DFT results

2H-NbSe₂ by r2SCAN+rVV10 => formation energy per atom -1.0 eV/atom